magnesium tin molybdenum oxide (MgSnMoO6) in P42nm was studied in DFT (r2SCAN), where its electron density of states mass equals 1.1 m_e, its effective density of conduction states at 300 K equals 2.8e+19 per cm³, its distance to the next conduction band equals 0.83 eV, its hole mass equals 2.0 m_e, its hole density of states mass equals 1.9 m_e and its effective density of valence states at 300 K equals 6.7e+19 per cm³.